When K4Fe2O5 (P21/c) is calculated with r2SCAN, the computed bandgap energy is 2.72 eV.